compound; space group; case; functional; C_Q(¹⁴N) [MHz]; net spin within the atom's Voronoi cell [electrons]
AlN; -; Be atom occupying an Al lattice site neighboring a Be atom occupying an Al lattice site, charge -1, spin 1/2, about Cs symmetry, nucleus: N with 1 Be at 1.71 Å and 3 Al at 1.88 Å, 3.22 Å from the atom with the most spin; r²SCAN on HSE06 geometries; -0.32; 0.021
BN; F-43m; C atom occupying a B lattice site neighboring a S atom occupying a N lattice site, charge +1, spin 1/2, about C3v symmetry, nucleus: N with 1 C at 1.46 Å and 3 B at 1.56 to 1.61 Å, 1.46 Å from the atom with the most spin, mean of 3 alike; r²SCAN on HSE06 geometries; 2.66; 0.003